First-principles data

| Compound | Case | Method | Remark | Result |
|---|---|---|---|---|
| an N vacancy near the interface of Si3N4 on the polar faces of GaN | 1.4 Å into the GaN from interface 1, the Ga face, (0001), of GaN against Si3N4 | TASK | one site in one model; the same calculation in HSE06 missed its lab check | energy of the +1/0 transition level relative to the valence-band edge of GaN 2.60 eV |
| Ga vacancy point defect near the junction of GaN(0001) and Al0.25Ga0.75N lattice-coherent with it in the plane | depth 4.2 Å in GaN, interface 2 = N-polar (000-1) GaN meeting Al0.25Ga0.75N, 4 N nearest neighbours | HISS | one site in one model; the same calculation in HSE06 missed its lab check | energy of the 0/-1 transition level relative to the valence-band edge of GaN 1.77 eV; energy of the -1/-2 transition level relative to the valence-band edge of GaN 2.27 eV; energy of the -2/-3 transition level relative to the valence-band edge of GaN 2.70 eV |
| calcium on the gallium site near the Al2O3/GaN(0001) interface | at a depth of 3.3 Å in GaN, measured from interface 1 between its Ga face (0001) and Al2O3 | HISS | one site in one model; involves a charge at which the stack's own anions bond to each other; the same calculation in HSE06 missed its lab check | energy of the +1/-1 transition level relative to the valence-band edge of GaN 1.13 eV |
| V_N near the Al2SiO5/GaN(0001) interface | depth 1.5 Å in GaN, interface 1 = Ga-polar (0001) GaN meeting Al2SiO5, 4 Ga nearest neighbours | HISS | one site in one model; a metastable level in HSE06; the defect moves or rebonds away from this site; the same calculation in HSE06 missed its lab check | energy of the +1/0 transition level relative to the valence-band edge of GaN 3.97 eV |
| N vacancy near the pseudomorphic Al0.5Ga0.5N/GaN(0001) interface | 1.5 Å into Al0.5Ga0.5N from interface 2, N-face (000-1) GaN against Al0.5Ga0.5N, site bonded to 2 Al + 2 Ga | HSE06 | one site in one model; a metastable level; this method missed its lab check | energy of the +3/+2 transition level relative to the valence-band edge of GaN 0.49 eV; EC − Et (+3/+2, GaN) 2.72 eV; energy of the +3/+2 transition level relative to the valence-band edge of Al0.5Ga0.5N 0.86 eV; EC − Et (+3/+2, Al0.5Ga0.5N) 3.29 eV; energy of the +2/+1 transition level relative to the valence-band edge of GaN 0.39 eV; EC − Et (+2/+1, GaN) 2.83 eV |
| Ga_Si near the SiO2/GaN polar-face interfaces | 3.5 Å into amorphous SiO2 from interface 1 (Ga face, (0001), of GaN), site bonded to 4 O | TASK | one site in one model; one charge is only metastable; the same calculation in HSE06 missed its lab check | energy of the 0/-1 transition level relative to the valence-band edge of GaN -0.06 eV |
| interstitial H near the interface of HfO2 on GaN(0001) | 1.2 Å into the GaN from interface 1, the Ga face, (0001), of GaN against HfO2, bonded to 1 N at charge +1, bonded to 1 Ga + 1 Hf at charge -1 | r2SCAN | one site in one model; a metastable level in HSE06; includes a wider rearrangement of the stack; the H stays a proton, with its electrons on the stack's own atoms; its depth differs with its charge; the same calculation in HSE06 missed its lab check | energy of the 0/-1 transition level relative to the valence-band edge of GaN 0.53 eV |